(0001) Ca3WN3 surface (P6_3/m, no. 176), slab thickness = 7.5 Å by r2SCAN (remark: doubtful: the reference from which the result counts may be unsound) => γ_surf 0.65 J/m2
SmRhO3 (Pnma), (001) surface, 5.3 Å film by PBEsol => average nearest-neighbor distance 2.040 Å, film thickness t from the outermost nuclear positions 4.377 Å, separation of the closest pair of atoms 1.959 Å
ordered Ga0.2Al0.8N (Immm, no. 71) by r2SCAN => enthalpy of formation -1.19 eV per atom
La3GeSe2 (C2/m, no. 12) by HSE12s => density of electronic states g(E) within roughly 0.4 eV on either side of the Fermi level 0.289 states/eV per atom
(10-10) Cs2BiF6 surface (P-3m1, no. 164), slab thickness = 16.8 Å by r2SCAN => γ_surf 0.17 J/m2
Y2PdAu3Ga4 (P-4m2), neutral Pd interstitial, 30-atom cell, from the pure elements by MS-B86bl (remark: doubtful: it includes the strain energy of another functional's geometry) => formation energy E_f 0.69 eV
(010) Ga2AlNAs2 surface (Cm, no. 8), slab thickness = 3.7 Å by PBEsol => EA 3.62 eV
HfTiNi2Si8 (P1), neutral Si vacancy (site 7 of 8), 36-atom cell by r2SCAN => average outward displacement of the defect's nearest neighbors 0.037 Å, maximum host-atom displacement 0.102 Å